Computed values

Q: What does DFT-r2SCAN give for a (010)-oriented surface of Ba<sub>2</sub>MgSi<sub>2</sub>O<sub>7</sub> (barium magnesium disilicate) [C2/c, monoclinic] (terminated by 2 Ba over 2 O, from the bulk band edges)?
A: The E<sub>vac</sub> − E<sub>CBM</sub> is -1.08 eV.

Q: What does DFT-HSE06 give for Bi<sub>2</sub>PdO<sub>4</sub> (111) [P4/ncc, tetragonal] (terminated by half a layer of Bi over O, O, BiPdO, O, half a layer of Bi and O, from the bulk band edges)?
A: The E<sub>vac</sub> − E<sub>CBM</sub> is 2.91 eV.

Q: What does r²SCAN+rVV10 give for the (001) surface of AgCuIn2Se4 [I-4] (ending in half a plane of CuIn over 2 Se, from the bulk band edges)?
A: The E<sub>vac</sub> − E<sub>CBM</sub> is 4.52 eV.

Q: What does DFT-r2SCAN give for the (40-1) surface of MgNb3O8 [Cm] (ending in 1.5 O (out of 2 O) over Nb, from the bulk band edges)?
A: The E<sub>vac</sub> − E<sub>CBM</sub> is 3.77 eV.

Task: estimate the DFT-r2SCAN result for the (001) surface of Mg4CdS5 [I-4m2] (ending in half a plane of Cd over S, from the bulk band edges).
Answer: E<sub>vac</sub> − E<sub>CBM</sub> 2.98 eV

Task: estimate the r²SCAN+rVV10 result for Al<sub>2</sub>TeSe<sub>4</sub> (100) [I4/m, tetragonal] (terminated by 2 Se over Al<sub>2</sub>Te, from the bulk band edges).
Answer: E<sub>vac</sub> − E<sub>CBM</sub> 4.50 eV

Task: estimate the DFT-HSE06 result for AgZnInTe<sub>3</sub> (010) [Cm, monoclinic] (terminated by AgZnInTe<sub>3</sub> over AgZnInTe<sub>3</sub>, from the bulk band edges).
Answer: E<sub>vac</sub> − E<sub>CBM</sub> 4.19 eV

Task: estimate the DFT-HSE06 result for the (101) surface of Ag2CdSnSe2S2 [Fmm2] (ending in S over CdSn, from the bulk band edges).
Answer: E<sub>vac</sub> − E<sub>CBM</sub> 6.42 eV

Task: estimate the DFT-r2SCAN result for the (110) surface of Be2GeSiN4 [I-4] (ending in BeSiN2 over BeGeN2, from the bulk band edges).
Answer: E<sub>vac</sub> − E<sub>CBM</sub> 2.89 eV

Task: estimate the DFT-r2SCAN result for Sc<sub>2</sub>Se<sub>2</sub>S (010) [C2/m, monoclinic] (terminated by ScSe<sub>2</sub> over Sc<sub>2</sub>S<sub>2</sub>, from the bulk band edges).
Answer: E<sub>vac</sub> − E<sub>CBM</sub> 4.49 eV

Q: What does r²SCAN+rVV10 give for CaLa<sub>2</sub>Se<sub>4</sub> (100) [I-42d, tetragonal] (terminated by half a layer of Ca over 2 Se, from the bulk band edges)?
A: The E<sub>vac</sub> − E<sub>CBM</sub> is 2.56 eV.

Task: estimate the DFT-HSE06 result for Cs<sub>2</sub>NaCrF<sub>6</sub> (01-12) [R-3m, rhombohedral] (terminated by Cs over F, from the bulk band edges).
Answer: E<sub>vac</sub> − E<sub>CBM</sub> 0.22 eV

Task: estimate the DFT-r2SCAN result for Ruddlesden–Popper NaLaTiO<sub>4</sub> (102) (terminated by Na over O, from the bulk band edges).
Answer: E<sub>vac</sub> − E<sub>CBM</sub> 2.39 eV

Task: estimate the DFT-HSE06 result for Ba<sub>3</sub>IrO<sub>6</sub> (001) [C2/m, monoclinic] (terminated by half a layer of Ba over O, from the bulk band edges).
Answer: E<sub>vac</sub> − E<sub>CBM</sub> 1.29 eV

Q: What does r²SCAN+U give for Sr<sub>2</sub>Co(PO<sub>4</sub>)<sub>2</sub> (100) [P2<sub>1</sub>/c, monoclinic] (terminated by O over Sr, from the bulk band edges)?
A: The E<sub>vac</sub> − E<sub>CBM</sub> is 1.70 eV.

Q: What does DFT-r2SCAN give for HgBeS<sub>2</sub> (110) [Pna2<sub>1</sub>, orthorhombic] (terminated by HgS over HgS, from the bulk band edges)?
A: The E<sub>vac</sub> − E<sub>CBM</sub> is 4.05 eV.

Task: estimate the DFT-HSE06 result for ordered Cd<sub>0.5</sub>Zn<sub>0.5</sub>Te (100) [P-4m2, tetragonal] (terminated by CdTe over ZnTe, from the bulk band edges).
Answer: E<sub>vac</sub> − E<sub>CBM</sub> 3.77 eV

Task: estimate the r²SCAN+U result for MnNbO<sub>4</sub> (010) [C2/m, monoclinic] (terminated by MnNbO<sub>4</sub> over MnNbO<sub>4</sub>, from the bulk band edges).
Answer: E<sub>vac</sub> − E<sub>CBM</sub> 5.19 eV

Q: What does DFT-HSE06 give for a (110)-oriented surface of CdGeN<sub>2</sub> (cadmium germanium nitride) [I-42d, tetragonal] (terminated by N over CdGe, from the bulk band edges)?
A: The E<sub>vac</sub> − E<sub>CBM</sub> is 4.37 eV.

Q: What does DFT-r2SCAN give for the (110) surface of monoclinic NaSbS2 [C2/c] (ending in Na over S, from the bulk band edges)?
A: The E<sub>vac</sub> − E<sub>CBM</sub> is 2.97 eV.

Q: What does r²SCAN+U give for BaCrF<sub>4</sub> (101) [I4/mcm, tetragonal] (terminated by F over Cr, from the bulk band edges)?
A: The E<sub>vac</sub> − E<sub>CBM</sub> is 2.11 eV.

Task: estimate the r²SCAN+rVV10 result for the (10-11) surface of Ag3BiTe3 [R-3] (ending in Te over Ag, from the bulk band edges).
Answer: E<sub>vac</sub> − E<sub>CBM</sub> 4.16 eV

Task: estimate the DFT-r2SCAN result for a (001)-oriented surface of Han purple (BaCuSi<sub>2</sub>O<sub>6</sub>) [I4/mmm, tetragonal] (terminated by half a layer of Ba over CuO<sub>4</sub>, from the bulk band edges).
Answer: E<sub>vac</sub> − E<sub>CBM</sub> 1.57 eV

Q: What does DFT-HSE06 give for In<sub>6</sub>TeO<sub>12</sub> (0001) [R-3, rhombohedral] (terminated by 3 O over 3 O and 3 In, from the bulk band edges)?
A: The E<sub>vac</sub> − E<sub>CBM</sub> is 5.22 eV.